- Rb2Ti3InBi4 (space group R-3m): r²SCAN+rVV10 crystallographic density Dx 6.90 g/cc, energy relative to competing phases -6 meV per atom, cohesion energy 3.31 eV/atom, D(EF) 0.36 per eV per atom
- MgZr16HgC8Te6 (space group P-6): r²SCAN net magnetic moment μ 0.0 μ_B/atom
- FeCo3B4 (space group Pm), (012) surface: r²SCAN r²SCAN adsorption energy of H2O -0.67 eV, r²SCAN adsorption energy of NH3 -1.05 eV, H2O adsorption energy minus NH3 adsorption energy with the r2SCAN meta-GGA functional 0.39 eV
- AlAg5S4 (space group I-4, no. 82): HSE06 calculated smallest direct band-gap energy Eg,dir 2.22 eV
- Y4RhSe3 (space group I4/mmm), (100) surface: RPBE E_ads(N) from RPBE -0.65 eV
- BaSe3S4 (space group P3, no. 143): r²SCAN+rVV10 formation enthalpy -0.6 eV/atom
- Sr3CdO4 (space group Pm-3m): HSE06 calculated smallest direct band-gap energy Eg,dir 2.14 eV, calculated electronic band gap Eg with SOC included 1.86 eV, crystallographic density Dx 5.67 g/cc, energy relative to competing phases 36 meV per atom
- sodium dititanate (Na2Ti2O5) (space group C2/m, no. 12): HSE06 calculated band gap 4.8 eV